{"compound": "NiZnGaBi", "space_group": "P3m1", "system": "(11-20) surface, 8.1 Å film", "method": "SevenNet-l3i5 (machine-learned potential)", "specific surface energy [J/m^2]": 0.46}
{"compound": "Co₂Pd (112̄0)", "space_group": "P3̄m1", "system": "5.1-Å-thick slab", "method": "LDA", "mean nearest-neighbour distance [angstrom]": 2.354, "geometric slab thickness excluding atomic radii [angstrom]": 4.071, "min. internuclear distance [angstrom]": 2.272}
{"compound": "AlBNSb (112̄0)", "space_group": "R3m", "system": "10.2-Å-thick slab", "method": "PET-OMat-S (machine-learned potential)", "specific surface energy [J/m^2]": 0.30}
{"compound": "LaB₁₂Pb", "space_group": "P4/mmm", "system": "neutral B monovacancy (site 1 of 3), supercell of 28 atoms", "method": "LDA", "density of states within about 0.4 eV of the Fermi energy [states/eV per atom]": 0.149}
{"compound": "NaCl-type SnSe (001)", "system": "12.0-Å-thick slab", "method": "RPBE", "specific surface energy [J/m^2]": 0.07}
{"compound": "LiTiO₂ (001)", "space_group": "I4₁/amd", "system": "8.4-Å-thick slab", "method": "r2SCAN+rVV10", "electron work function [eV]": 2.29}
{"compound": "SiCO₄", "system": "(010) thin film, about 8 Å thick, orientation given in the ordered crystal's axes, with selenium in place of the outermost oxygen", "method": "PBE", "E_vac − E_CBM [eV]": 3.63}
{"compound": "luzonite-type InGa₃P₄", "method": "PBE", "bulk modulus B [GPa]": 71}
{"compound": "pyrite-type ZnSe₂ (110)", "system": "4.5-Å-thick slab", "method": "HSE06@PBE", "theoretical electronic band gap [eV]": 1.97}
{"compound": "YPtSn", "space_group": "F4̄3m", "method": "PBEsol", "density of states within about 0.4 eV of the Fermi energy [states/eV per atom]": 0.925, "arithmetic mean of the Voigt and Reuss shear moduli [GPa]": 32.72, "isotropic Young's modulus in the Voigt–Reuss–Hill (VRH) scheme [GPa]": 88.89, "elastic tensor component C11 [GPa]": 167.9, "elastic tensor component C12 [GPa]": 72.78, "elastic tensor component C44 [GPa]": 25.37}
{"compound": "InGaS₂", "space_group": "P3̄m1", "system": "ultrathin sheet, 2L", "method": "PET-OMat-S+D3(BJ) (machine-learned potential)", "cleaving energy [J/m^2]": 0.33}
{"compound": "γ-LiAlO₂", "system": "neutral Al-on-Li antisite, supercell of 32 atoms", "method": "PBE", "theoretical largest gap near EF [eV]": 3.268, "theoretical ε(lowest unoccupied) − ε(highest occupied) [eV]": 1.547}
{"compound": "high-temperature clinoenstatite (MgSiO₃)", "method": "SevenNet-0 (machine-learned potential)", "enthalpy of formation [eV/atom]": -2.84, "measured": "MgSiO3 (enstatite, Pbca): formation enthalpy -1545.6 kJ/mol (298.15 K)"}
{"compound": "PtSeTe", "space_group": "P3m1", "system": "neutral Se-on-Pt antisite, 27-atom cell", "method": "r²SCAN", "density of states within about 0.4 eV of the Fermi energy [states/eV per atom]": 0.277}
{"compound": "ZrTi3O8", "space_group": "Cmmm", "system": "(010) surface, 9.8 Å film", "method": "LDA", "mean nearest-neighbour distance [angstrom]": 1.893, "geometric slab thickness excluding atomic radii [angstrom]": 8.926, "min. internuclear distance [angstrom]": 1.816}
{"compound": "In₂GaS₄", "space_group": "P3m1", "system": "neutral In monovacancy (4-fold site), supercell of 28 atoms", "method": "r2SCAN+rVV10", "remark": "doubtful", "density of states within about 0.4 eV of the Fermi energy [states/eV per atom]": 0.116}